Calculated properties

According to LDA, a (100) film of AgIn (about 13 Å thick (on the ordered crystal's own axes)) has a density of states within about 0.2 eV of the Fermi level of 0.355 states/eV per atom.

At the PBEsol level, the (10$\bar{1}$0) surface of HfTaGaC (No. 164) (13.7 Å film) shows a density of states within about 0.2 eV of the Fermi level of 0.435 states/eV per atom.

At the PBEsol level, Zr$_2$NiCu (No. 11) shows a density of states within about 0.2 eV of the Fermi level of 0.843 states/eV per atom.

At the r2SCAN+SOC level, the (100) surface of Sc$_4$SbTe$_3$ (No. 139) (11.6 Å film) shows a density of states within about 0.2 eV of the Fermi level of 0.664 states/eV per atom.

According to r2SCAN, the (11$\bar{2}$0) surface of ZrAuGa (No. 186) (8.7 Å film) has a density of states within about 0.2 eV of the Fermi level of 0.724 states/eV per atom.

According to WC, a thin film exposing the (0001) face of Mn$_2$Ga$_2$Sn (about 15 Å thick (on the ordered crystal's own axes), with Pb for the outermost Ga) has a density of states within about 0.2 eV of the Fermi level of 0.710 states/eV per atom, a spin polarisation near the Fermi level of -41.65 % and a largest spin moment on one atom of 2.788 μB.

At the HSE06 level, the (110) surface of Mg$_4$Sc$_5$Rh (No. 123) (9.2 Å film) shows a density of states within about 0.2 eV of the Fermi level of 0.731 states/eV per atom.

According to optB88-vdW, a thin film exposing the (001) face of Nb$_2$VC$_2$ (about 11 Å thick (on the ordered crystal's own axes), with W for the outermost V) has a density of states within about 0.2 eV of the Fermi level of 0.679 states/eV per atom.

At the LDA level, the (110) surface of Ti$_3$Cu$_2$Al$_4$ (No. 12) (11.2 Å film) shows a density of states within about 0.2 eV of the Fermi level of 0.785 states/eV per atom.

According to HSE06, Hf2Zr2C3 (P-1) has a density of states within about 0.2 eV of the Fermi level of 0.270 states/eV per atom.

According to HSE12s, MnCu$_3$Al$_6$ (No. 156) has a density of states within about 0.2 eV of the Fermi level of 0.244 states/eV per atom, a spin polarisation near the Fermi level of -9.17 % and a largest spin moment on one atom of 3.666 μB.

At the r2SCAN level, ordered Sb$_2$Se$_{0.5}$Te$_{2.5}$ (No. 44) shows a density of states within about 0.2 eV of the Fermi level of 0.611 states/eV per atom.

According to optB88-vdW, the (11$\bar{2}$0) surface of PdAg (No. 187) (7.0 Å film) has a density of states within about 0.2 eV of the Fermi level of 0.587 states/eV per atom.

According to PBEsol, a thin film exposing the (10$\bar{1}$0) face of Y$_2$RhGa$_3$ (about 14 Å thick (on the ordered crystal's own axes), with Pb for the outermost Ga) has a density of states within about 0.2 eV of the Fermi level of 0.521 states/eV per atom.

According to PBEsol, the (100) surface of CaLa$_2$Ni$_2$ (No. 65) (8.3 Å film) has a density of states within about 0.2 eV of the Fermi level of 1.008 states/eV per atom.

At the r2SCAN level, the (110) surface of Zr$_2$Pt$_3$Si$_4$ (No. 64) (10.1 Å film) shows a density of states within about 0.2 eV of the Fermi level of 0.313 states/eV per atom.